With DFT-PBE, we obtain for TiZr2O6 (Immm) a lowest q = 0 optical phonon frequency ν_opt (minus sign if imaginary) of -210.2 cm^-1. Calculations on IrPt2PdSi4 (Pm) with SevenNet-0 (machine-learned potential) yield a lowest q = 0 optical phonon frequency ν_opt (minus sign if imaginary) of 24.55 cm^-1. With SevenNet-0 (machine-learned potential), we obtain for hcp Fe (P63/mmc) (+0.75% biaxial strain in the (10-10) plane) a lowest q = 0 optical phonon frequency ν_opt (minus sign if imaginary) of 129.9 cm^-1. Calculations on fluorite-type CoSi₂ (ε_biax = -3% in the (001) plane, all other strains zero) with DFT-PBEsol yield a lowest q = 0 optical phonon frequency ν_opt (minus sign if imaginary) of 361.8 cm^-1. Calculations on BaAu₂Se₄ (I4₁/a) with MACE-MPA-0 (machine-learned potential) (remark: doubtful: it relaxed to a cell whose proportions differ from the given one's by over 8%) yield a lowest q = 0 optical phonon frequency ν_opt (minus sign if imaginary) of 35.02 cm^-1. With DFT-PBE, we obtain for SiO2 (P6322) (remark: doubtful) a lowest q = 0 optical phonon frequency ν_opt (minus sign if imaginary) of -43.24 cm^-1. Calculations on Cd₂SSe (P4/mmm) (+0.8% uniaxial deformation along [001]) with MACE-MPA-0 (machine-learned potential) yield a lowest q = 0 optical phonon frequency ν_opt (minus sign if imaginary) of 34.54 cm^-1. Calculations on FePI (Pmn2₁) with DFT-PBEsol yield a lowest q = 0 optical phonon frequency ν_opt (minus sign if imaginary) of 114.2 cm^-1. With MACE-MPA-0+D3(BJ) (machine-learned potential), we obtain for In₂AlP₂As (P3m1) a lowest q = 0 optical phonon frequency ν_opt (minus sign if imaginary) of 47.44 cm^-1. With DFT-PBE, we obtain for Ba₂ZrSnO₆ (P4/mmm) a lowest q = 0 optical phonon frequency ν_opt (minus sign if imaginary) of 79.22 cm^-1, a mean clamped-ion dielectric constant of 4.762, a long-wavelength index of refraction (isotropic average) of 2.182 and a n_e − n_o of 0.009. Calculations on Ga₅P₄As (I-4) with DFT (r2SCAN) yield a lowest q = 0 optical phonon frequency ν_opt (minus sign if imaginary) of 110.6 cm^-1. Calculations on HfSSe (P3m1) ((0001) in-plane biaxial strain of -2.4%) with MACE-MPA-0+D3(BJ) (machine-learned potential) yield a lowest q = 0 optical phonon frequency ν_opt (minus sign if imaginary) of 133.7 cm^-1.